Q: What does LAK on r2SCAN geometries give for an In atom (bonded to 5 O at 2.00 to 2.18 Å) (the lower in coupling of 2 such) in a-InGaO (In:Ga = 2:1) (no defects, quench #8) (remark: such values missed their lab check, which had only other elements; a learned potential made the glass)?
A: The ¹¹⁵In quadrupole coupling C_Q (eQV_zz/h) is 139 MHz.

Task: estimate the HSE06 on r2SCAN geometries result for an In atom (bonded to 6 O; 3.39 Å from the defect) at interstitial H (charge -1; as H on metal; nearest metals In at 1.9 Å, In at 2.0 Å, In at 2.9 Å, In at 3.1 Å and In at 3.3 Å) in amorphous In-Zn oxide (In:Zn = 5:1) (remark: such values missed their lab check, which had only other elements; a learned potential made the glass; usually not the lowest form at this charge; includes a lasting rearrangement of the glass).
Answer: ¹¹⁵In quadrupole coupling C_Q (eQV_zz/h) -154 MHz

Task: estimate the LAK on r2SCAN geometries result for an In atom (bonded to 6 O; 3.69 Å from the defect) at interstitial H (charge -1; as H on metal; nearest metals Ga at 1.6 Å, Zn at 2.2 Å, Zn at 2.6 Å, Ga at 3.1 Å and Ga at 3.2 Å) in amorphous oxide with a metal composition of In:Ga:Zn = 1:2:1 (remark: such values missed their lab check, which had only other elements; a learned potential made the glass; usually not the lowest form at this charge; includes a lasting rearrangement of the glass).
Answer: ¹¹⁵In quadrupole coupling C_Q (eQV_zz/h) -102 MHz

Q: What does r2SCAN with semicore states give for an In atom (bonded to 6 O at 2.06 to 2.43 Å) in amorphous In-Ga-Zn oxide (In:Ga:Zn = 4:1:1) (defect-free, quenched sample 5) (remark: such values missed their lab check, which had only other elements; a learned potential made the glass)?
A: The ¹¹⁵In quadrupole coupling C_Q (eQV_zz/h) is 339 MHz.

Q: What does HSE06 on r2SCAN geometries give for an In atom (bonded to 5 O; to 6 O without the defect; 3.88 Å from the defect) at an O vacancy (charge +2; the missing O was bonded to 1 In, 1 Ga and 1 Zn; nearest metals Ga at 2.1 Å, Zn at 2.1 Å, In at 2.2 Å, Ga at 3.1 Å and Ga at 3.3 Å) in amorphous oxide with a metal composition of In:Ga:Zn = 3:2:1 (remark: such values missed their lab check, which had only other elements; a learned potential made the glass)?
A: The ¹¹⁵In quadrupole coupling C_Q (eQV_zz/h) is -119 MHz.

Q: What does LAK on r2SCAN geometries give for an In atom (bonded to 6 O; 3.95 Å from the defect) at an O vacancy holding one H (charge +1; as H on metal; the missing O was bonded to 3 In; nearest metals In at 2.0 Å, In at 2.3 Å, In at 2.4 Å, In at 3.1 Å and In at 3.2 Å) in a-InZnO (In:Zn = 2:1) (remark: such values missed their lab check, which had only other elements; a learned potential made the glass; the structure isn't a minimum in HSE06)?
A: The ¹¹⁵In quadrupole coupling C_Q (eQV_zz/h) is -156 MHz.

Q: What does r2SCAN with semicore states give for an In atom (bonded to 6 O at 2.09 to 2.37 Å) in In2O3 with an amorphous structure (no defects, quench #5) (remark: such values missed their lab check, which had only other elements; a learned potential made the glass)?
A: The ¹¹⁵In quadrupole coupling C_Q (eQV_zz/h) is 189 MHz.

Task: estimate the LAK on r2SCAN geometries result for an In atom (bonded to 6 O at 2.07 to 2.37 Å) in a-InGaO (In:Ga = 3:1) (no defects, quench #7) (remark: such values missed their lab check, which had only other elements; a learned potential made the glass).
Answer: ¹¹⁵In quadrupole coupling C_Q (eQV_zz/h) -195 MHz